According to r2SCAN+rVV10, the ligand transfer F* + Si(CH3)4 → CH3* + SiF(CH3)3, which hands CH3 to a top Sc atom (originally bonded to 5 F) on ScF3(100) at its fivefold site (1.62 nm² cell) has a C-Sc separation at the saddle point (bond formed in the reaction) of 2.30 Å, a Si-F separation at the saddle point (bond formed in the reaction) of 1.87 Å, a Si-C separation at the saddle point (bond broken in the reaction) of 2.64 Å and a lower-bound estimate of the imaginary harmonic frequency at the transition state of 187 cm^-1.